Simulation summary

We ran DFT (PBEsol) on S7TeZn8 (P3m1) (+2.4% [11-20] uniaxial strain, lateral dimensions fixed) (remark: doubtful: the gap is so narrow that the bands may be crossed or inverted) and found that its theoretical smallest direct gap is 0.034 eV.

When GeS2Sn (Pmn2_1) is calculated with GW (G0W0 from PBE), the theoretical smallest direct gap is 1.481 eV.

We ran DFT (PBEsol) on N8Si5Zr (Pm) and found that its theoretical smallest direct gap is 2.550 eV.

When AlBiO3 (R-3) ((0001) in-plane biaxial strain of -1.2%) is calculated with HSE06@PBE, the theoretical smallest direct gap is 4.516 eV.